{"compound": "CaBiAsO6", "space_group": "P312", "method": "RPA@r2SCAN", "energy of mixing from CaBi2O6 and CaAs2O6 in the P-31m structure [meV/atom]": 41.91}